We ran r²SCAN+D3(BJ) on ScPd5Ag2 (space group No. 139) and found that its formation energy per atom is -0.49 eV/atom.
When a neutral missing tellurium atom (VTe) (next to 1 Hf and 2 Ti) in a sheet of Hf2TiSe2Te4 (27-site supercell) is calculated with r2SCAN meta-GGA, the vertical distance between the top and bottom atoms is 3.735 Å, the average outward breathing displacement of the defect's nearest neighbours is 0.365 Å and the maximum displacement of a host atom from its unrelaxed position is 0.406 Å.
We ran DFT (PBEsol) on iridium at the strontium position (IrSr) in tetragonal perovskite SrHfO3 (on 1 of 6 sublattice sites) and found that its substitution energy is 10.85 eV.
We ran N12 on sulfur at the selenium position (SSe) in NiCo2Se4 (space group No. 141) (on 1 of 16 sublattice sites) (remark: doubtful: it includes the strain energy of another functional's geometry) and found that its substitution energy is -0.09 eV.
When a neutral missing sulfur atom (VS) (site 4 of 7) in Ta3MoS7Se (space group No. 160) (36-site supercell) is calculated with rVV10, the N(E) within ~0.4 eV of E_F is 0.485 states/eV per atom.
We ran DFT-LDA on an ultrathin sheet of Zr3NbS8 (space group No. 166) (1-layer) and found that its N(E) within ~0.2 eV of E_F is 0.418 states/eV per atom.
We ran PET-OMat-S (machine-learned potential) on a neutral missing niobium atom (VNb) (site 2 of 2) in Nb2WCo9 (space group No. 160) (36-atom supercell, elemental reference states) and found that its defect formation energy is 4.08 eV.
We ran DFT (PBEsol) on V2CS (space group No. 166) (remark: without LO-TO splitting) and found that its top zone-centre optical mode is 712 cm^-1.
We ran DFT (PBEsol) on a neutral Te vacancy (site 3 of 5) in Ge8SSe2Te5 (space group P1) (48-atom cell) and found that its average outward breathing displacement of the defect's nearest neighbours is -0.247 Å and its maximum displacement of a host atom from its unrelaxed position is 0.739 Å.
When Al4CO4 (010) (space group No. 36) (t_film = 8.6 Å) is calculated with optB88-vdW, the ionization energy is 5.69 eV.
We ran DFT (PBEsol) on Cr substituting for Ti (site 1 of 2) in Ti4NbC3N2 (space group R-3m) (1 in 16) and found that its substitution energy is 2.59 eV.
When In4GaP5 (space group I-4m2) is calculated with HSEsol, the electron effective mass m* is 0.09 m_e.
We ran HSEsol on Cd4HgSe5 (11-20) (space group No. 160) (t_film = 8.6 Å) and found that its calculated smallest valence-to-conduction band gap at the same k-point is 1.905 eV.
When In5PAs4 (space group Imm2) is calculated with r2SCAN meta-GGA, the volume is 27.9 Å³/atom.
When a neutral missing titanium atom (VTi) (site 1 of 3) in HfTi3Al2C2 (space group No. 156) (32-site supercell) is calculated with r²SCAN+SOC, the N(E) within ~0.4 eV of E_F is 0.510 states/eV per atom.
When the (110) surface of ScZrP2 (space group P4/mmm) (5.2 Å film) is calculated with r2SCAN meta-GGA (remark: doubtful), the work function φ is 3.74 eV.